First-principles data

formula  symmetry  system  theory  remark  result
Co2PtNi8  C2/m  (001) surface, 10.7 Å film  DFT-HSE06  doubtful: the cells may be in different spin or electronic states, so their differences needn't come from the stated change  DOS near EF (about ±0.2 eV) 0.209 states/eV per atom; near-EF spin polarization 13.73 %; largest atomic spin magnetic moment 2.296 μ_B
Ag1 Y4 Zn1  P4/mmm, no. 123  -  DFT-HSE06  doubtful: it includes the strain energy of another functional's geometry  enthalpy of formation -0.23 eV atom⁻¹